{"compound": "GaBPSb", "space_group": "R3m", "method": "DFT (PBE)", "elastic stiffness constant C13 [GPa]": 28.69, "elastic stiffness constant C33 [GPa]": 196.0, "elastic stiffness constant C44 [GPa]": 50.58, "Poisson's ratio (Hill)": 0.200, "calculated Vickers hardness (empirical relation) [GPa]": 9.321, "isotropic aggregate VP [km s⁻¹]": 5.786}
{"compound": "monoclinic In2GeSiO7", "space_group": "Cm", "method": "DFT (PBEsol)", "θD from elastic constants [K]": 443.7}